{"compound": "Si(100)-(2×1) slab fully Cl-capped at the dimers, one Cl per dimer atom", "system": "etch step (*Si)2(*SiCl)Si• + BCl3(g) → (*Si)2(*SiCl)SiCl + BCl2(g) (the dangling bond taking Cl from BCl3), 1.18 nm² slab cell", "method": "HSE06-D3(BJ)//r2SCAN+rVV10", "remark": "not checked against measurements", "reactant adsorption energy before reaction (negative means binding) [eV]": -0.39, "reaction energy from the separated reactants to the separated products [eV]": 0.91, "reaction energy to the adsorbed products, referenced to the separated reactants, excluding desorption [eV]": 0.64, "energy of the desorbed gaseous product relative to its adsorbed state [eV]": 0.27}